We ran r²SCAN+rVV10 on La6SiTe5 [No. 12] and found that its states at the Fermi level per eV per atom of its element (La 5d) is 0.79, its states at the Fermi level per eV per atom of its element (La 4f) is 0.13, its states at the Fermi level per eV per atom of its element (Si 3p) is 0.083, its states at the Fermi level per eV per atom of its element (Te 5s) is 0.003 and its states at the Fermi level per eV per atom of its element (Te 5p) is 0.063.
We ran r²SCAN+rVV10 on PtVTe2 [No. 14] and found that its states at the Fermi level per eV per atom of its element (Pt 5d) is 0.27, its states at the Fermi level per eV per atom of its element (V 3d) is 0.62, its states at the Fermi level per eV per atom of its element (Te 5s) is 0.005 and its states at the Fermi level per eV per atom of its element (Te 5p) is 0.22.
We ran DFT-r2SCAN on TaVSi4 [No. 3] and found that its states at the Fermi level per eV per atom of its element (Ta 5d) is 0.67, its states at the Fermi level per eV per atom of its element (V 3d) is 1.25 and its states at the Fermi level per eV per atom of its element (Si 3p) is 0.10.
When LaNi3Ga4 [No. 123] is calculated with DFT-r2SCAN, the states at the Fermi level per eV per atom of its element (La 5d) is 0.72, the states at the Fermi level per eV per atom of its element (La 4f) is 0.091, the states at the Fermi level per eV per atom of its element (Ni 3d) is 0.58, the states at the Fermi level per eV per atom of its element (Ga 4s) is 0.052 and the states at the Fermi level per eV per atom of its element (Ga 4p) is 0.37.
When Zr3AuZn3 [Imm2] is calculated with DFT-r2SCAN, the states at the Fermi level per eV per atom of its element (Zr 4d) is 1.02, the states at the Fermi level per eV per atom of its element (Au 5d) is 0.10 and the states at the Fermi level per eV per atom of its element (Zn 3d) is 0.016.
When CaNi2Al [P63/mmc] is calculated with DFT-r2SCAN, the states at the Fermi level per eV per atom of its element (Ca 3d) is 0.25, the states at the Fermi level per eV per atom of its element (Ni 3d) is 0.54 and the states at the Fermi level per eV per atom of its element (Al 3p) is 0.54.
When Fe2CoPt5 [No. 55] is calculated with DFT-r2SCAN, the states at the Fermi level per eV per atom of its element (Fe 3d) is 0.46, the states at the Fermi level per eV per atom of its element (Co 3d) is 0.43 and the states at the Fermi level per eV per atom of its element (Pt 5d) is 0.34.
When TbPtP [No. 187] is calculated with DFT-r2SCAN, the states at the Fermi level per eV per atom of its element (Tb 5d) is 0.57, the states at the Fermi level per eV per atom of its element (Pt 5d) is 0.18 and the states at the Fermi level per eV per atom of its element (P 3p) is 0.19.